Computed values

compound; symmetry; system; theory; result
KNa2P3O9; P-1; -; DFT (r2SCAN); "Bader partial charge averaged over K sites 0.89 e; Bader partial charge averaged over Na sites 0.91 e; Bader partial charge averaged over P sites 3.84 e; Bader partial charge averaged over O sites -1.58 e"
CsRuOsO6; Imma; -; DFT (r2SCAN); "electric field gradient Vzz at Cs -2.90 ×10²¹ V/m²; ηQ(Cs) 0.69; magnitude of CQ(Cs) 0.240 MHz; max. NQR freq. (Cs) 0.049 MHz; electric field gradient Vzz at Ru -4.56 ×10²¹ V/m²; ηQ(Ru) 0.30"
Sr2CdTcO6; P-1; -; DFT (r2SCAN); "electric field gradient Vzz at Sr -3.84 ×10²¹ V/m²; ηQ(Sr) 0.21; magnitude of CQ(Sr) 28.4 MHz; max. NQR freq. (Sr) 4.71 MHz; electric field gradient Vzz at Cd 3.70 ×10²¹ V/m²; ηQ(Cd) 0.88"
francium sodium actinium fluoride Fr2NaAcF6; No. 225; -; DFT (r2SCAN); energy separation between the two highest valence bands 0.00 eV
MgAl2(PO4)3; Cc; -; DFT (r2SCAN); density of states at the Fermi energy 0.33 per eV per atom
HfZrCu2Ge4; P4mm; -; DFT (r2SCAN); "unscreened free-carrier plasma energy ħω_p 4.69 eV; minimum Drude plasma frequency over polarization directions 3.64 eV; lowest plasmon energy 17.87 eV; solar energy absorption of an opaque layer 42 %; visible transmittance T_vis at a film thickness of 10 nm 20 %; width of the hyperbolic frequency range 0.00 eV"
Ca6Sn2P; P-62m; -; DFT (r2SCAN); formation energy from the elements -0.78 eV per atom
barium platinum oxide BaPt2O6; No. 162; -; DFT (r2SCAN); "mean Bader basin volume V_Bader of Ba 26.0 Å³; mean Bader basin volume V_Bader of Pt 12.1 Å³; mean Bader basin volume V_Bader of O 14.5 Å³"
hafnium cobalt silicide HfCo6Si4; No. 187; -; DFT (r2SCAN); theoretical bandgap 0.00 eV
strontium lanthanum copper oxide SrLa3Cu2O8; No. 38; -; DFT (r2SCAN); "electric field gradient Vzz at Sr -2.32 ×10²¹ V/m²; ηQ(Sr) 0.10; magnitude of CQ(Sr) 17.1 MHz; max. NQR freq. (Sr) 2.85 MHz"
calcium iridium germanide Ca3IrGe3; No. 63; -; DFT (r2SCAN); "5d-projected electron count per Ir site in the occupied bands 8.3; Ir 5d-band center vs. EF (occupied states) -2.50 eV; 4s-projected electron count per Ge site in the occupied bands 1.5; Ge 4s-band center vs. EF (occupied states) -8.60 eV; 4p-projected electron count per Ge site in the occupied bands 3.5; Ge 4p-band center vs. EF (occupied states) -2.58 eV"
francium platinum oxide Fr3PtO4; No. 139; -; DFT (r2SCAN); "effective mass of holes in the a–b plane 7.7 m_e; hole effective mass along [001] 4.9 m_e"
Fe-Ni-Ir compound Fe2Ni5Ir2; No. 12; -; DFT (r2SCAN); "N(EF) with SOC 0.93 per eV per atom; E_coh (SOC) 5.00 eV per atom"
Ba2Pd4As3P; No. 115; -; DFT (r2SCAN); average volume per atom 20.8 Å3/atom
niobium tin antimonide Nb12SnSb3; No. 47; -; DFT (r2SCAN); "unscreened free-carrier plasma energy ħω_p 2.39 eV; minimum Drude plasma frequency over polarization directions 2.25 eV; lowest plasmon energy 20.01 eV; solar energy absorption of an opaque layer 40 %; visible transmittance T_vis at a film thickness of 10 nm 16 %; width of the hyperbolic frequency range 0.00 eV"
V-Mo-Mn compound V2MoMn3; No. 123; -; DFT (r2SCAN); net magnetization 0.34 Bohr magnetons per atom
1T-PtSe2; -; -; r2SCAN+rVV10; "Pt-5d N(EF) per eV per Pt atom 0.069; Se-4p N(EF) per eV per Se atom 0.078"
HfCr4Al; F-43m; -; DFT (r2SCAN); "unscreened plasma frequency 2.07 eV; rms electron group velocity at EF 1.50 ×10⁵ m/s; resistivity–mean free path product (ρλ) 18.9 ×10⁻¹⁶ Ω m²"
NaLiSeO4; I-4; -; DFT (r2SCAN); average volume per atom 14.7 Å3/atom
RaPH; R3m; -; r2SCAN+rVV10; energy separation between the two highest valence bands 0.00 eV
strontium gold silicide SrAu2Si; No. 63; -; DFT (r2SCAN); formation energy from the elements -0.54 eV per atom
Gd-Rh-In compound GdRh2In; No. 123; 155Gd Mössbauer spectrum; DFT (r2SCAN); "Gd isomer shift relative to the SmPd3 source 0.06 mm/s; electric quadrupole interaction parameter eQV_zz for gadolinium 2.81 mm/s; electric field gradient Vzz at Gd 6.39 ×10²¹ V/m²; ηQ(Gd) 0.00"
manganese platinum germanide MnPt3Ge; No. 2; -; DFT (r2SCAN); density of states at the Fermi energy 0.28 per eV per atom
Li2TaVS4; P-6m2; -; DFT (r2SCAN); "N(EF) with SOC 0.08 per eV per atom; E_coh (SOC) 4.77 eV per atom"